Calculated properties

1. hydroxyl-covered (0001) plane of α-phase Al2O3 with 15.3 × 10¹⁴ bridging OH groups per cm², ordered monolayer of the aminosilane C10H17NSi (O-H* + R-SiMe2(NMe2) → O-SiMe2R* + HNMe2, R = phenyl), packing density 3.41 molecules/nm², 2 per supercell: BEEF-vdW on rev-vdW-DF2 geometries (remark: this kind of calculation missed its lab check; such changes were mostly too negative; includes a rearrangement of the surface) work function change upon coating (vacuum level shift, no band bending) 1.09 eV
2. clean Co(0001), ordered monolayer of the sulfonic acid C8H18O3S (R-SO3H → RSO3* + ½ H2, R = octyl), packing density 3.17 molecules/nm², 1 per supercell: r²SCAN+rVV10 on rev-vdW-DF2 geometries (remark: this kind of calculation missed its lab check; such changes were mostly too negative) work function shift ΔΦ on coating -0.06 eV
3. pristine (10-10) face of AlN, ordered monolayer of the thiol C12H26S (R-SH → RS* + H*, R = dodecyl, H* on a surface anion), packing density 3.24 molecules/nm², 1 per supercell: BEEF-vdW on rev-vdW-DF2 geometries (remark: this kind of calculation missed its lab check; such changes were mostly too negative) work function change upon coating (vacuum level shift, no band bending) -0.79 eV
4. unmodified HfO2(-111) in the monoclinic phase, ordered monolayer of the thiol C12H10S (R-SH → RS* + H*, R = biphenyl-4-yl, H* on a surface anion), packing density 4.58 molecules/nm², 2 per supercell: r²SCAN+rVV10 on rev-vdW-DF2 geometries (remark: this kind of calculation missed its lab check; such changes were mostly too negative; protons moved, so the layer isn't quite the equation's product) work function change upon coating (vacuum level shift, no band bending) -1.17 eV
5. clean Cu(100), ordered monolayer of the amine C18H39N (R-NH2 → RNH2*, R = octadecyl), packing density 3.94 molecules/nm², 1 per supercell: r²SCAN+rVV10 on rev-vdW-DF2 geometries (remark: this kind of calculation missed its lab check; such changes were mostly too negative) work function shift ΔΦ on coating -2.46 eV
6. bare TiN(100), ordered monolayer of the carboxylic acid C5H10O2 (R-COOH → RCOO* + ½ H2, R = butyl), 3.2 molecules per nm², 2 per cell: rev-vdW-DF2 (remark: this kind of calculation missed its lab check; such changes were mostly too negative) work function shift ΔΦ on coating 0.20 eV
7. bare Ru(0001), ordered monolayer of the thiol C11H25NS (R-SH → RS* + ½ H2, R = 11-aminoundecyl), 5.29 molecules per nm², 1 per cell: BEEF-vdW on rev-vdW-DF2 geometries (remark: this kind of calculation missed its lab check; such changes were mostly too negative) work function shift ΔΦ on coating -2.45 eV
8. unmodified ZrO2(-111) in the monoclinic phase, ordered monolayer of the sulfonic acid C12H26O3S (R-SO3H → RSO3* + H*, R = dodecyl, H* on a surface anion), packing density 4.51 molecules/nm², 2 per supercell: r²SCAN+rVV10 on rev-vdW-DF2 geometries (remark: this kind of calculation missed its lab check; such changes were mostly too negative) work function change upon coating (vacuum level shift, no band bending) -0.35 eV
9. pristine (111) face of Cu2O, ordered monolayer of the thiol C12H26S (R-SH → RS* + H*, R = dodecyl, H* on a surface anion), packing density 3.23 molecules/nm², 1 per supercell: optB88-vdW on rev-vdW-DF2 geometries (remark: this kind of calculation missed its lab check; such changes were mostly too negative; a non-stoichiometric surface may be more stable; includes a rearrangement of the surface) work function change upon coating (vacuum level shift, no band bending) -1.36 eV
10. (100)-oriented silicon (2x1 reconstruction, each dimer atom passivated by one hydrogen atom), ordered monolayer of the alkyne C10H18 (Si-H* + R-C≡CH → Si-CH=CHR*, R = octyl), packing density 3.38 molecules/nm², 2 per supercell: BEEF-vdW on rev-vdW-DF2 geometries (remark: this kind of calculation missed its lab check; such changes were mostly too negative) work function change upon coating (vacuum level shift, no band bending) -0.91 eV
11. clean Mo(110), ordered monolayer of the sulfonic acid C12H26O3S (R-SO3H → RSO3* + ½ H2, R = dodecyl), packing density 4.09 molecules/nm², 2 per supercell: rev-vdW-DF2 (remark: this kind of calculation missed its lab check; such changes were mostly too negative) work function shift ΔΦ on coating -2.88 eV
12. bare (101)-oriented anatase TiO2 substrate, ordered monolayer of the carboxylic acid C12H24O2 (R-COOH → RCOO* + H*, R = undecyl, H* on a surface anion), packing density 5.17 molecules/nm², 2 per supercell: BEEF-vdW on rev-vdW-DF2 geometries (remark: this kind of calculation missed its lab check; such changes were mostly too negative) work function change upon coating (vacuum level shift, no band bending) -0.77 eV
13. unmodified WO3(001) in the monoclinic phase, ordered monolayer of the carboxylic acid C13H10O2 (R-COOH → RCOO* + H*, R = biphenyl-4-yl, H* on a surface anion), packing density 1.84 molecules/nm², 1 per supercell: BEEF-vdW on rev-vdW-DF2 geometries (remark: this kind of calculation missed its lab check; such changes were mostly too negative; protons moved, so the layer isn't quite the equation's product) work function change upon coating (vacuum level shift, no band bending) -1.54 eV
14. α-cristobalite SiO2(101) with 4.9 single silanols per nm², ordered monolayer of the silanetriol C4H12O3Si (O-H* + R-Si(OH)3 → O-Si(OH)2R* + H2O, R = butyl), 4.9 molecules per nm², 2 per cell: BEEF-vdW on rev-vdW-DF2 geometries (remark: this kind of calculation missed its lab check; such changes were mostly too negative; the silanes aren't cross-linked) work function change upon coating (vacuum level shift, no band bending) -0.17 eV
15. clean Ta(110), ordered monolayer of the phosphonic acid C8H19O3P (R-PO(OH)2 → RPO3H* + ½ H2, R = octyl), packing density 5.21 molecules/nm², 2 per supercell: rev-vdW-DF2 (remark: this kind of calculation missed its lab check; such changes were mostly too negative) work function shift ΔΦ on coating -2.63 eV
16. clean W(110), ordered monolayer of the phosphonic acid C10H6F17O3P (R-PO(OH)2 → RPO3* + H2, R = 1H,1H,2H,2H-perfluorodecyl), packing density 2.36 molecules/nm², 1 per supercell: optB88-vdW on rev-vdW-DF2 geometries (remark: this kind of calculation missed its lab check; such changes were mostly too negative; noisy by about 0.05 eV) work function shift ΔΦ on coating -0.61 eV